Calculated properties

Compound	Theory	Energy from the start [eV]
Si: the Si(001) surface with 3 P and 3 H added, and 2 Si removed, structure 47ea45	PBEsol	-0.75
Al2O3: α-Al2O3 with 3 H added, in charge state +1, structure 36ef7f	PBEsol	-1.14
AlN: AlN with 1 C, 1 Si and 2 H added, and 1 Al and 1 N removed, structure 7d8719	PBEsol	-0.51
Cu: the Cu(100) surface with 2 Cu and 1 Si added, structure 27e850	PBEsol	-0.56
SiC: 4H-SiC with 2 C and 1 O added, and 1 Si removed, in charge state −1, structure aaeb2e	PBEsol	1.36
HfO2: polar orthorhombic HfO2 with 1 N and 3 H added, and 1 O removed, in charge state −1, structure b73cf9	PBEsol	-0.51
Ru: the Ru(0001) surface with 1 C and 3 O added, structure 8cd973	r²SCAN	-0.68
TiN: the TiN(001) surface with 1 Cl and 2 H added, and 1 N removed, structure 73d6cc	PBEsol	-2.97